Ta (tantalum) in Im-3m, No. 229, Ni_Ta at the 1/2⟨111⟩ edge dislocation, b = 1/2⟨111⟩, ξ ∥ ⟨112⟩, (110) glide plane, defect repeated periodically every 8.0 Å along the line / PBEsol / distance from Ni to its nearest atom (at the core): 2.47 Å / Löwdin charge of Ni (at the core): 0.50 e / distance of its best site from the core's centre: 0.9 Å / excess Voronoi volume of its best site in the clean core: -2.7 %